First-principles data

We ran GGA-PBEsol on the band of the Si-O stretch of O bonded to Hf and Si (mixed with the Hf-O stretch of O bonded to Hf and Si; one mode per cell) at the reacting site after the step O-Hf(C5H5)(NMe2)(OH)* + H2O → O-Hf(C5H5)(OH)2* + HNMe2 (earlier: HfCp(NMe2)3 binds at O-H and loses NMe2 as HNMe2, then H2O replaces the grafted group's NMe2 with OH, releasing HNMe2) on α-cristobalite SiO₂(101) surface with 4.9 single silanol groups per nm² (slab model with a cell area of 1.6 nm²) (remark: the product may have lower forms) and found that its average length of the stretching bonds is 1.610 Å. We ran GGA-PBEsol on the band of the O-H stretch of hydrogen-bonded OH bonded to two Al (the higher in wavenumber of 2 such; one mode per cell) at the reacting site before the step O-SiMe3* + Al2Me6 → O-Al2Me5* + SiMe4 (earlier: SiMe3(NMe2) binds at O-H and loses NMe2 as HNMe2) on α-Al₂O₃(0001) (hydroxylated, bridging OH: 15.3 nm⁻²) (slab model with a cell area of 1.4 nm²) and found that its average length of the stretching bonds is 0.971 Å. When the band of the Ga-O stretch of OH bonded to Ga (mixed with the bend of OH bonded to two Zn; the lower in wavenumber of 2 such; 2 modes per cell) at the reacting site before the step O-H* + MoO2Cl2 → O-MoO2Cl* + HCl on amorphous InGaZnO₄ with 6.9 OH/nm² (slab model with a cell area of 1.2 nm²) is calculated with rev-vdW-DF2 (remark: one small patch, and a learned potential made the glass), the average length of the stretching bonds is 1.840 Å. When the band of the C-C stretch of C bonded to three C and Mo (mixed with the bend of CH bonded to two C and three Mo; one mode per cell) at the reacting site after the step Pt(MeCp)Me3 → Pt(MeCp)Me2* + Me* on adsorbate-free Mo(110) (slab model with a cell area of 1.1 nm²) is calculated with GGA-PBEsol (remark: other bonds also changed, which the equation doesn't show; the product may have lower forms), the average length of the stretching bonds is 1.501 Å. When the band of the symmetric Hf-O stretch of OH bonded to two Hf (mixed with the bend of OH bonded to two Hf; Hf-O stretch of OH bonded to two Hf; 2 modes per cell) at the reacting site before the step O-H* + O-HfCl3* → (O)2HfCl2* + HCl (earlier: HfCl4 binds at O-H and loses Cl as HCl) on hydroxylated monoclinic HfO2(-111), with 2.3 terminal OH and 2.3 bridging OH per nm² (1.3 nm² cell) is calculated with rev-vdW-DF2, the average length of the stretching bonds is 2.121 Å. We ran r2SCAN+rVV10 on the band of the N-H stretch of NH bonded to Hf and Si (one mode per cell) at the reacting site after the step N-H* + Hf(NMe2)4 → N-Hf(NMe2)3* + HNMe2 on a-Si₃N₄ surface (4.3 NH₂ nm⁻², 4.3 NH nm⁻²) (slab model with a cell area of 1.2 nm²) (remark: one small patch, and a learned potential made the glass; the product may have lower forms) and found that its average length of the stretching bonds is 1.019 Å and its longitudinal Cartesian force constant between the bonded atoms is 39.7 eV/Å².